Simulation summary

| Formula | System | Method | Remark | dTS(Ru-C), breaking bond [angstrom] | ν_imag of the transition state (magnitude, slab frozen) [1/cm] | net atomic Bader charges summed over the adsorbate in the transition state [e] | Zero-point energy correction to the forward activation energy [eV] |
|---|---|---|---|---|---|---|---|
| reaction Ru(cyclo[C(CHCH3)CHCHCHCH])(dmpd)* → Ru(dmpd)* + cyclo[C(CHCH3)CHCHCHCH]* on Ru(10-11) | dmpd: 2,4-dimethylpentadienyl | rev-vdW-DF2 | the barrier may be too low, as DFT didn't follow the whole path; the saddle is mainly another motion than the bond's breaking | 2.52 | 106 | -1.14 | -0.12 |